We ran HSE on ordered Cd0.5Zn0.5O [P63/mmc, No. 194] and found that its calculated bandgap energy is 1.9 eV.
When Ta2W2Ru [Fmmm] is calculated with SOGGA11, the calculated bandgap energy is 0.0 eV.
We ran GW (G₀W₀@HSE06) on Ba2KO5Sb [Immm, No. 71] and found that its calculated bandgap energy is 4.9 eV.
We ran HISS on AsCu3Te4 [I-42m, No. 121] (-2% [100] uniaxial strain) and found that its calculated bandgap energy is 0.0 eV.
When ordered Hf0.5Ti0.5N [Pmmn, No. 59] is calculated with AM05, the calculated bandgap energy is 0.0 eV.
We ran HLE17 on Cu2CrBr6 [R-3] (on the lattice of Cu2MoBr6) and found that its calculated bandgap energy is 0.0 eV.
We ran HSE on Al2O3 (aluminum(III) oxide) [R3m, No. 160] and found that its calculated bandgap energy is 6.1 eV. When Al2O3 (phase not stated) is measured, the band gap is 8.7 eV (approximate value).
When GaNbO4 [C2/m] (+0.75% biaxial strain in the (001) plane) is calculated with HSE, the calculated bandgap energy is 5.1 eV.
We ran LDA on chromium aluminum sulfide (CrAlS3) [Cmc21, No. 36] and found that its calculated bandgap energy is 0.8 eV.
When Cd2SeS [P-4m2] (1 + 1 superlattice) is calculated with GGA-PBEsol, the calculated bandgap energy is 0.7 eV.
We ran HSE on N2OZr2 [C2/m, No. 12] and found that its calculated bandgap energy is 3.3 eV.
When the Sc-Pd-Ag compound Sc2PdAg [Immm, No. 71] is calculated with HISS, the calculated bandgap energy is 0.0 eV.
When Sc2HfO [Cmmm] is calculated with HISS, the calculated bandgap energy is 0.0 eV.
We ran r2SCAN+rVV10 on SrSnSO6 [P312] and found that its calculated bandgap energy is 3.5 eV.
We ran r²SCAN on TiZrGe [Pmm2] and found that its calculated bandgap energy is 0.0 eV.
When Al2AsB2P3 [P3m1, No. 156] (strained +1.5% in shear between [0001] and [11-20]) is calculated with HISS, the calculated bandgap energy is 1.0 eV.
When Li3PS4 [I-42m] (on the lattice of Li3PSe4) is calculated with HISS, the calculated bandgap energy is 4.5 eV.
When MgHgTeSe [Cm] is calculated with r2SCANh, the calculated bandgap energy is 1.4 eV.
When Ga2In2STe3 [P3m1, No. 156] ((0001) in-plane biaxial strain of -1.5%) is calculated with HSE06+D3(BJ), the calculated bandgap energy is 1.1 eV.
When Ga2Al3P5 [I-4m2] (at 3 GPa) is calculated with GGA-PBEsol, the calculated bandgap energy is 1.3 eV.
We ran mBJ on magnesium mercury zinc selenide (MgHgZn2Se4) [R3m, No. 160] and found that its calculated bandgap energy is 1.5 eV.
We ran r2SCAN-L on TaCuSn [P63/mmc] and found that its calculated bandgap energy is 0.0 eV.
We ran RS-DDH on ClKO2Se [P21/m, No. 11] and found that its calculated bandgap energy is 3.5 eV.
We ran HSE on gold rhodium sulfide (AuRhS2) [R-3m, No. 166] and found that its calculated bandgap energy is 1.7 eV.
When CaPtWO6 [P312] is calculated with HSE, the calculated bandgap energy is 3.6 eV.
We ran v2-sregTM on B1 cadmium monosulfide ((110)-plane biaxial strain: +1%, cell clamped out of plane) and found that its calculated bandgap energy is 0.6 eV. In the lab, unstrained CdS (phase not stated) shows a band gap of 2.4 eV (direct, bulk).
We ran HISS+SOC on BaCO3 (barium carbonate) [C2/m, No. 12] and found that its calculated bandgap energy is 6.9 eV.
We ran HSE on Al4As3GaNP [Cm, No. 8] and found that its calculated bandgap energy is 1.2 eV.
We ran AM05 on Mg2ZnO3 [I4/mmm] (-1.6% uniaxial strain along [001]) and found that its calculated bandgap energy is 2.5 eV.
We ran rev-vdW-DF2 on GeSb2Se4 [R-3m, No. 166] (-1.5% [0001] uniaxial strain) (remark: doubtful: the gap is so narrow that the bands may be crossed or inverted) and found that its calculated bandgap energy is 0.0 eV.
When HfH2Se2 [C2/m] is calculated with HSEsol, the calculated bandgap energy is 1.2 eV.
When Se2Te [R-3m, No. 166] ((0001) in-plane biaxial strain of +3%) is calculated with LDA, the calculated bandgap energy is 0.0 eV.